{"formula": "SnNi₂Sc₂", "sg": "P4/mbm, tetragonal", "case": "(100) face, t_film = 7.0 Å", "xc": "PET-MAD-S 1.6 (machine-learned potential)", "surface energy [J m-2]": 1.62}
{"formula": "ordered Sr₀.₅Ca₁.₅ScRuO₆", "sg": "R3, rhombohedral", "xc": "SevenNet-l3i5 (machine-learned potential)", "polycrystalline shear modulus in the Voigt-Reuss-Hill approximation [GPa]": 53.08, "Young's modulus (Voigt–Reuss–Hill average) [GPa]": 141.6, "highest Gamma-point phonon wavenumber of the calculated cell [cm^-1]": 745.3, "mixing energy relative to Sr₂ScRuO₆ and Ca₂ScRuO₆ in the R-3 structure [meV/atom]": 4.334}
{"formula": "Mn", "sg": "Fm-3m, cubic", "case": "(001) face, t_film = 14.0 Å", "xc": "DFT (LDA)", "remark": "doubtful", "average DOS within approximately ±0.2 eV of the Fermi level [states/eV per atom]": 1.707}
{"formula": "GeBrI", "sg": "P3m1, trigonal", "xc": "HSE06@PBE", "calculated Eg^dir [eV]": 2.839}